r2SCAN+rVV10 gives trigonal CaIr$_2$P$_2$(10$\bar{1}$0) on top of cubic CdTe(110) a work of separation of 1.03 J/m², a shortest distance across of 2.63 Å and an interface dipole of -0.76 eV.
r2SCAN+rVV10 gives P31c Si3N4(10-10) on Fm-3m PbSe(111) a work of separation of 1.72 J/m², a shortest distance across of 2.20 Å and an interface dipole of 0.96 eV.
r2SCAN gives crystalline IrPt on amorphous Al2O3 (remark: a learned potential made the glass) a work function of the parted electrode of 5.576 eV and a unrelaxed work of separation of 1.188 J/m².
r2SCAN+rVV10 predicts that P63/mcm Hf5Si3(0001) on R-3m Bi3Se4(0001) has a work of separation of 3.28 J/m², a shortest distance across of 2.67 Å and a contact potential of -2.07 eV.
r2SCAN+rVV10 gives cubic RhSi(110) on top of cubic GaAs(110) (remark: this method failed a lab check: work of separation) a work of separation of 1.26 J/m².
r2SCAN+rVV10 gives monoclinic Al$_2$O$_3$(100) on top of cubic Ta(110) (remark: this method missed its lab check) a static permittivity of the film along the normal of 8.10.
r2SCAN+rVV10 gives cubic Si(100) on top of hexagonal MoS$_2$(0001) a work of separation of 0.63 J/m², a shortest distance across of 2.34 Å and an interface dipole of -0.20 eV.
r2SCAN+rVV10 predicts that R-3m PtCoO2(0001) on P-3m1 CaZn2P2(10-11) has a shortest distance across of 2.26 Å and an interface dipole of 2.18 eV.